Q: What does PBEsol at r2SCAN's lattice give for the S(N)-B(Ga) complex in hexagonal gallium nitride (Cs-symmetric defect, net charge +1)?
A: The ⟨d(B–N)⟩ over 3 N neighbors of the defect B is 1.596 Å.